DFT results

formula; system; theory; remark; Q_Bader of Mo (ground state) [e]; Bader charge on Mo in the core-hole state, including the charge of the hole [e]
clean Mo(110); "surface Mo atom (bonded to 10 Mo, and to 3 C of the adsorbate; 0.1 Å above the adsorbate-free surface's top heavy atom) beside intact adsorbed thiophene, θ = 0.89 nm⁻²"; r2SCAN on r2SCAN+rVV10 geometries; at best metastable, as a reacted form is lower; 0.33; -0.14